RuCuAl₂ (Cmmm, No. 65), -1.5% biaxial strain in the (100) plane, other dimensions held | optB88-vdW | theoretical band gap 0.0 eV
LaFeNi₄ (P6̄m2, No. 187), +2.25% biaxial strain in the (0001) plane | DFT-PBE | magnetic moment 0.7 μB per atom